Computed values

Task: estimate the ωB97M-V//ωB97X-D3(BJ) result for the gas-phase dissociative electron attachment e⁻ + ZrCl(NMe2)2 → ZrCl(NMe2) + NMe2⁻ (remark: not checked against measurements; a ground state's spin is unsure).
Answer: thermochemical threshold energy at 0 K 3.57 eV

Q: What does B2GP-PLYP-D3(BJ)//ωB97X-D3(BJ) give for the gas-phase ion-pair formation e⁻ + B(OiPr)3 → B(OiPr)2⁺ + OiPr⁻ + e⁻ (remark: not checked against measurements)?
A: The thermochemical threshold energy at 0 K is 9.48 eV.

Task: estimate the r2SCAN-D4//ωB97X-D3(BJ) result for the gas-phase dissociative ionization e⁻ + TiCp2Me2 → TiCp2Me⁺ + CH3 + 2 e⁻ (remark: not checked against measurements).
Answer: thermochemical threshold energy at 0 K 7.85 eV

Task: estimate the B2GP-PLYP-D3(BJ)//ωB97X-D3(BJ) result for the gas-phase dissociative ionization e⁻ + Si(OH)(OEt)2 → Si(OH)(OEt) + OEt⁺ (rearranged) + 2 e⁻ (remark: not checked against measurements).
Answer: thermochemical threshold energy at 0 K 9.13 eV